Q: What does LAK on r²SCAN geometries give for an In atom (bonded to 6 O at 2.11 to 2.40 Å) in amorphous InGaZnO4 of low density (5.24 g/cm³) (defect-free, quenched sample 1) (remark: such values missed their lab check, which had only other elements; a learned potential made the glass; the sign means little, as η is near 1)?
A: The quadrupole coupling C_Q of ¹¹⁵In is -106 MHz.